Simulation summary

Calculations on interstitial O in a stack of monoclinic HfO2(010) between TiN(001) electrodes with 3.7 more O per nm² (2.0 Å from the electrode's outer plane at interface 2, 9.4×10¹³ per cm²) with LAK (remark: one site in one model) yield a number of Bader electrons that the electrode gains from the defect of -1.02 and a Bader charge of the O atom of -1.34 e.